compound  case  theory  remark  net atomic charge on the attacked Na (Bader) [e]  AIM charge on the departing oxygen atom [e]
amorphous Na2Si2O5  reaction Na-O + NH3 → Na-NH2 + H-O of one molecule with one Na-O bond, at one 2.2 Å bond picked for a low transition state and for a low product, with the attacked Na bonded to 3 O, and the leaving O to 1 Si and 2 Na at angles of 87° and 145° to the bond, before the molecule comes  r2SCAN+rVV10  a learned potential made the glass  0.89  -1.62